formula	space group	case	theory	remark	result
Ti2CoIn	C2/m	-	BEEF-vdW	doubtful: it includes the strain energy of another functional's geometry	E_f -0.23 eV/atom
tetragonal Pt₅Al(110) surface	P4/mmm	d_slab = 7.9 Å	DFT-LDA	doubtful	density of states within about 0.2 eV of the Fermi energy 1.031 states/eV per atom
orthorhombic Hf₆MnZn₅(001) surface	Immm	d_slab = 13.7 Å	DFT (PBEsol)	-	density of states within about 0.2 eV of the Fermi energy 0.741 states/eV per atom
trigonal KCdBiCl₆(112̄0) surface	P312	d_slab = 3.5 Å	DFT (r2SCAN)	-	electron affinity 4.05 eV
tetragonal silicon(IV) selenide	P4̄m2	sheet, 1L	SCAN+rVV10	-	electron effective mass 0.24 m_0
wurtzite InN	P63mc	Cr substituting for In, 1 in 24	DFT (r2SCAN)	-	lattice parameter a 3.533 Å; unit-cell edge length c 5.709 Å; average bond length at the dopant site (4 nearest neighbors) 1.903 Å; volumetric strain based on volume per atom -1.054 %
rhombohedral SrTl₂SnCl₆	R3	In substitutional on Tl (site 2 of 2), substitution level 1/8	M08-HX	-	computed maximum gap around the Fermi energy 5.507 eV; computed E_LUMO − E_HOMO 5.507 eV
Sc3O	P6322	neutral Sc vacancy, 24-atom cell	mBEEF	-	density of states within about 0.4 eV of the Fermi energy 1.111 states/eV per atom